Computed values

ZnAg3Ba in P63/mmc by r²SCAN -> first-neighbor distance r(Ag–Zn) 2.69 Å, first-neighbor distance r(Ba–Ag) 3.38 Å
CaAu11Al in C2/m by r²SCAN -> first-neighbor distance r(Au–Al) 2.59 Å, first-neighbor distance r(Au–Au) 2.75 Å, first-neighbor distance r(Ca–Au) 3.24 Å
Y4Rh7Sb6 in Im-3m by r²SCAN -> first-neighbor distance r(Rh–Sb) 2.70 Å, first-neighbor distance r(Y–Rh) 3.09 Å
RuMgSc in Cmcm by r²SCAN -> first-neighbor distance r(Mg–Ru) 2.70 Å, first-neighbor distance r(Sc–Ru) 2.76 Å
CaSF in I4/mmm by r²SCAN -> first-neighbor distance r(S–S) 2.09 Å, first-neighbor distance r(Ca–F) 2.34 Å
SnInErCl6 in P312 by r²SCAN+rVV10 -> first-neighbor distance r(Er–Cl) 2.61 Å, first-neighbor distance r(Sn–Cl) 2.83 Å, first-neighbor distance r(In–Cl) 3.14 Å
PaInLi2Br8 in P2/m by r²SCAN+rVV10 -> first-neighbor distance r(Li–Br) 2.44 Å, first-neighbor distance r(Pa–Br) 2.68 Å, first-neighbor distance r(In–Br) 3.05 Å
PbCd(CO3)2 in R-3 by r²SCAN -> first-neighbor distance r(C–O) 1.29 Å, first-neighbor distance r(Cd–O) 2.29 Å, first-neighbor distance r(Pb–O) 2.57 Å
AuPd2Ba2 in Immm by r²SCAN -> first-neighbor distance r(Pd–Au) 2.85 Å, first-neighbor distance r(Pd–Pd) 2.85 Å, first-neighbor distance r(Ba–Pd) 3.20 Å
La3Au2Zn in Cmmm by r²SCAN -> first-neighbor distance r(La–Au) 3.15 Å, first-neighbor distance r(La–Zn) 3.25 Å
La2OSeF2 in P63/m by r²SCAN -> first-neighbor distance r(La–O) 2.38 Å, first-neighbor distance r(La–F) 2.49 Å, first-neighbor distance r(La–Se) 3.18 Å
Hf3Ti3GaSb2 in P-62m by r²SCAN -> first-neighbor distance r(Ti–Ga) 2.58 Å, first-neighbor distance r(Ti–Sb) 2.83 Å, first-neighbor distance r(Hf–Ga) 2.86 Å
RaCa6O(PO4)4 in R-3m by r²SCAN -> first-neighbor distance r(P–O) 1.53 Å, first-neighbor distance r(Ca–O) 2.36 Å, first-neighbor distance r(Ra–O) 2.84 Å
HfZrSi4 in Amm2 by r²SCAN -> first-neighbor distance r(Si–Si) 2.39 Å, first-neighbor distance r(Hf–Si) 2.70 Å, first-neighbor distance r(Zr–Si) 2.72 Å
RbNa2B6O10Cl in P212121 by r²SCAN -> first-neighbor distance r(B–O) 1.35 Å, first-neighbor distance r(Na–O) 2.28 Å, first-neighbor distance r(Na–Cl) 2.73 Å, first-neighbor distance r(Rb–O) 2.97 Å
AlAg2NaF6 in R-3 by r²SCAN -> first-neighbor distance r(Al–F) 1.81 Å, first-neighbor distance r(Na–F) 2.23 Å, first-neighbor distance r(Ag–F) 2.40 Å
CsZnBr3 in C2/m by r²SCAN+rVV10 -> first-neighbor distance r(Zn–Br) 2.36 Å, first-neighbor distance r(Cs–Br) 3.63 Å
GaPt4Sr2Sb3 in P-4m2 by r²SCAN -> first-neighbor distance r(Pt–Ga) 2.62 Å, first-neighbor distance r(Pt–Sb) 2.62 Å, first-neighbor distance r(Sr–Sb) 3.49 Å
Pd4Sc2CaGe4 in Immm by r²SCAN -> first-neighbor distance r(Ge–Ge) 2.51 Å, first-neighbor distance r(Pd–Ge) 2.52 Å, first-neighbor distance r(Sc–Ge) 2.87 Å, first-neighbor distance r(Ca–Ge) 3.04 Å
ZrPu2K3Se6 in C2/m by r²SCAN+rVV10 -> first-neighbor distance r(Zr–Se) 2.75 Å, first-neighbor distance r(Pu–Se) 2.93 Å, first-neighbor distance r(K–Se) 3.22 Å
Cs2BaZn3F12 in R-3m by r²SCAN -> first-neighbor distance r(Zn–F) 1.88 Å, first-neighbor distance r(Ba–F) 2.67 Å, first-neighbor distance r(Cs–F) 2.89 Å
Re4SmSi2 in P42/mnm by r²SCAN -> first-neighbor distance r(Re–Si) 2.45 Å, first-neighbor distance r(Sm–Si) 3.01 Å
In2La5Te2 in Cmce by r²SCAN+rVV10 -> first-neighbor distance r(In–In) 2.96 Å, first-neighbor distance r(La–Te) 3.30 Å
YMnGa4 in Pmma by r²SCAN -> first-neighbor distance r(Mn–Ga) 2.37 Å, first-neighbor distance r(Y–Ga) 2.98 Å
GaPbKF6 in P312 by r²SCAN -> first-neighbor distance r(Ga–F) 1.91 Å, first-neighbor distance r(Pb–F) 2.44 Å, first-neighbor distance r(K–F) 2.70 Å
Bi2Pd4Ba in I4/mcm by r²SCAN -> first-neighbor distance r(Pd–Pd) 2.83 Å, first-neighbor distance r(Pd–Bi) 2.84 Å, first-neighbor distance r(Ba–Pd) 3.36 Å
RaB2C2 in I4/mcm by r²SCAN -> first-neighbor distance r(B–C) 1.56 Å, first-neighbor distance r(Ra–C) 3.13 Å
AcLiI4 in C2/m by r²SCAN+rVV10 -> first-neighbor distance r(Li–I) 3.08 Å, first-neighbor distance r(Ac–I) 3.21 Å
La2Na4Br9 in P-3c1 by r²SCAN+rVV10 -> first-neighbor distance r(Na–Br) 2.91 Å, first-neighbor distance r(La–Br) 2.96 Å
N2TeSe2 in C2/m by r²SCAN+rVV10 -> first-neighbor distance r(N–N) 1.09 Å, first-neighbor distance r(Te–Se) 2.81 Å
Y5AuZn4 in P4/mmm by r²SCAN -> first-neighbor distance r(Y–Zn) 3.06 Å, first-neighbor distance r(Y–Au) 3.09 Å
Al2Pd3La in P6/mmm by r²SCAN -> first-neighbor distance r(Pd–Al) 2.56 Å, first-neighbor distance r(La–Al) 3.27 Å